DFT results

LaPtSi2 (R-3m, no. 166) by r2SCAN meta-GGA => density of states within about 0.2 eV of the Fermi energy 0.338 states/eV per atom, average Fermi velocity 5.818 10⁵ m/s, free-carrier plasma energy averaged over all directions 4.128 eV, Drude ħω_p (ab-plane component) 4.183 eV, unscreened plasma frequency along c 4.017 eV, ⟨ρλ⟩ (orientational average) 18.45 10⁻¹⁶ Ω m²
Ga2Si2O7 (C2/m, no. 12) by r2SCAN meta-GGA => effective mass of electrons 0.40 m₀
Ir2NiAu2 (R-3m) by r2SCAN+rVV10 => net magnetization 0.15 μB per atom
Na2NiZnO4 (P2/m, no. 10), -1.2% uniaxial strain along [100] by PET-MAD-S 1.6 (machine-learned potential) => mean atomic volume 9.9 Å3/atom
MoOBr2I2 (C2/m) by DFT-LDA => density of states within about 0.2 eV of the Fermi energy 0.317 states/eV per atom
LaPdMnGe2 (I-4m2, no. 119), +2% biaxial strain in the (110) plane, other dimensions held by DFT (PBEsol) => density of states within about 0.2 eV of the Fermi energy 0.500 states/eV per atom, spin polarization near the Fermi level -0.70 %, maximum spin magnetic moment on a single atom 3.470 μ_B, elastic strain energy 10.71 meV per atom, average in-plane normal stress (+ tensile, − compressive) 4.367 GPa
WTiMo2Te8 (Pmm2, no. 25) by r2SCAN+rVV10 => lowest zone-centre optic mode frequency (negative when imaginary) -56.50 1/cm
CaNiRuSi2 (I-4m2, no. 119) by HSE06 hybrid DFT (remark: without LO-TO splitting) => highest-frequency Γ mode without LO–TO splitting 407 1/cm
Sr2Ag (I4/mmm, no. 139) by DFT (PBEsol) => ρ0 × λ (∥ c) 16.17 10⁻¹⁶ Ω m²
ScSbSe (I4/mmm, no. 139) by DFT (PBEsol) (remark: without LO-TO splitting) => highest-frequency Γ mode without LO–TO splitting 221 1/cm
V3Cu2 (I4/mmm, no. 139) by DFT (PBEsol) => ρ(300 K) 30.3 μΩ·cm
Sr8BaLaZn2 (I4/mmm, no. 139) by MACE-MPA-0 (machine-learned potential) => bulk modulus K 18 GPa
Be3Zn3Te4Se2 (P1, no. 1) by r2SCAN+D3(BJ)-ATM+SOC => formation energy -0.57 eV per atom
CaS3 (Aea2, no. 41) by r2SCAN+D3(BJ) (remark: doubtful) => ⟨ε∞⟩ 5.670, mean long-wavelength refractive index 2.381
AuNCO (Cmcm) by HSE06+D3(BJ) => computed min. direct gap 2.266 eV
CdLaLuSiO6 (R3) by DFT (PBEsol) => computed min. direct gap 3.864 eV
Ga4AlP4As (Imm2, no. 44), +1.6% biaxial strain in the (010) plane, other dimensions held by r2SCAN meta-GGA => lowest zone-centre optic mode frequency (negative when imaginary) 72.60 1/cm, ⟨ε∞⟩ 9.467, mean long-wavelength refractive index 3.077
TiNbGa2 (P4/mmm, no. 123) by PET-OMAD-S (machine-learned potential) => lowest zone-centre optic mode frequency (negative when imaginary) 155.1 1/cm
MgY3N (Pm-3m), +1.5% biaxial strain in the (001) plane by HSE06 hybrid DFT => mean atomic volume 23.6 Å3/atom
Sc4Bi3SbSe4 (I4mm) by SCAN => computed band-gap energy 0.00 eV
Rb2LiIrBr6 (P-3m1, no. 164), +2.4% biaxial strain in the (11-20) plane, other dimensions held by DFT (PBEsol) => lowest zone-centre optic mode frequency (negative when imaginary) 16.82 1/cm, ⟨ε∞⟩ 3.438, mean long-wavelength refractive index 1.854
HfAgNiAl (P6_3mc, no. 186), on the lattice of HfPdNiAl by SOGGA => computed band-gap energy 0.00 eV
Al2Se5 (I4/m, no. 87) by r2SCAN meta-GGA => effective mass of electrons 0.66 m₀
Ga3AlN2Sb2 (P3m1, no. 156) by MN12-SX => computed band-gap energy 0.00 eV